Computed values

| formula | space group | theory | Au NQCC (absolute value) [MHz] | highest zero-field quadrupole resonance frequency of the Au nuclei [MHz] |
|---|---|---|---|---|
| HfNiRhAu | Pmmm | r2SCAN | 138 | 70.0 |
| Sr2Cu3AuGa4 | P-4m2 | r2SCAN | 62.0 | 31.0 |